Calculations on Ba$_{3}$LaIrO$_{6}$ [R$\bar{3}$c] with r2SCAN yield a static relative permittivity of 17.3.